With PBE0-D3(BJ)//ωB97X-D3(BJ), we obtain for the gas-phase dissociative electron attachment e⁻ + HfCl2(OiPr) → HfCl(OiPr) + Cl⁻ (remark: not checked against measurements; the spin-orbit correction may lower a closed shell slightly too much) a thermochemical threshold Eth(0 K) of 1.76 eV.

With ωB97M-V//ωB97X-D3(BJ), we obtain for the gas-phase dissociative electron attachment e⁻ + AlMeCl2 → AlCl2⁻ + CH3 (remark: not checked against measurements) a thermochemical threshold Eth(0 K) of 1.23 eV.

With r2SCAN-D4//ωB97X-D3(BJ), we obtain for the gas-phase DEA pathway from Ti(OH)4 to the fragment anion OH⁻ and its neutral counterpart Ti(OH)3 (remark: not checked against measurements) a thermochemical threshold Eth(0 K) of 3.05 eV.

With PBE0-D3(BJ)//ωB97X-D3(BJ), we obtain for the gas-phase ion-pair dissociation e⁻ + GeF3Br → GeF3⁺ + Br⁻ + e⁻ (remark: not checked against measurements) a thermochemical threshold Eth(0 K) of 10.25 eV.

With ωB97M-V//ωB97X-D3(BJ), we obtain for the gas-phase dissociative ionization e⁻ + GaMe(NH3) → Ga(NH3)⁺ + CH3 + 2 e⁻ (remark: not checked against measurements) a thermochemical threshold Eth(0 K) of 7.57 eV.

With PBE0-D3(BJ)//ωB97X-D3(BJ), we obtain for the gas-phase dissociative ionization e⁻ + HfCp(OMe) → Hf(OMe) + Cp⁺ + 2 e⁻ (remark: not checked against measurements) a thermochemical threshold Eth(0 K) of 12.54 eV.

With PBE0-D3(BJ)//ωB97X-D3(BJ), we obtain for the gas-phase DI channel e⁻ + C2H3 → 2e⁻ + C2H2⁺ + H (parent molecule: vinyl radical) (remark: not checked against measurements) a thermochemical threshold Eth(0 K) of 12.87 eV.

With PBE0-D3(BJ)//ωB97X-D3(BJ), we obtain for the gas-phase dissociative electron attachment e⁻ + Ge(NMe2)2 → Ge(NMe2)⁻ + NMe2 (remark: not checked against measurements; a ground state's spin is unsure) a thermochemical threshold Eth(0 K) of 2.38 eV.

With r2SCAN-D4//ωB97X-D3(BJ), we obtain for the gas-phase dissociative ionization e⁻ + BF(OH)2 → BF(OH) + OH⁺ + 2 e⁻ (remark: not checked against measurements) a thermochemical threshold Eth(0 K) of 19.08 eV.

Calculations on the gas-phase ion-pair formation e⁻ + Ru(CO)2(CNMe) → Ru(CO)(CNMe)⁻ + CO⁺ + e⁻ (CNMe: methyl isocyanide) with PBE0-D3(BJ)//ωB97X-D3(BJ) (remark: not checked against measurements) yield a thermochemical threshold Eth(0 K) of 15.01 eV.

Calculations on the gas-phase ion-pair formation e⁻ + Hf(tBu)Cl3 → Hf(tBu)Cl2⁺ (rearranged) + Cl⁻ + e⁻ with ωB97M-V//ωB97X-D3(BJ) (remark: not checked against measurements) yield a thermochemical threshold Eth(0 K) of 8.33 eV.

Calculations on the gas-phase DI channel e⁻ + IrCl2Br → 2e⁻ + IrClBr⁺ + Cl with PBE0-D3(BJ)//ωB97X-D3(BJ) (remark: not checked against measurements; a ground state's spin is unsure) yield a thermochemical threshold Eth(0 K) of 12.22 eV.

Calculations on the gas-phase dissociative ionization e⁻ + GaCl2(Me-amd) → GaCl(Me-amd) + Cl⁺ + 2 e⁻ (Me-amd: N,N'-dimethylacetamidinato) with ωB97M-V//ωB97X-D3(BJ) (remark: not checked against measurements) yield a thermochemical threshold Eth(0 K) of 17.51 eV.

Calculations on the gas-phase DI channel e⁻ + SiCl2Br2 → 2e⁻ + SiCl2Br⁺ + Br with r2SCAN-D4//ωB97X-D3(BJ) (remark: not checked against measurements) yield a thermochemical threshold Eth(0 K) of 11.64 eV.

Calculations on the gas-phase dissociative ionization e⁻ + CH2FCF2 → CF2⁺ + CH2F + 2 e⁻ (parent molecule: 1,1,2-trifluoroethyl radical) with r2SCAN-D4//ωB97X-D3(BJ) (remark: not checked against measurements) yield a thermochemical threshold Eth(0 K) of 13.58 eV.

Calculations on the gas-phase DI channel e⁻ + NH2Br → 2e⁻ + NHBr⁺ + H with PBE0-D3(BJ)//ωB97X-D3(BJ) (remark: not checked against measurements; a ground state's spin is unsure) yield a thermochemical threshold Eth(0 K) of 13.91 eV.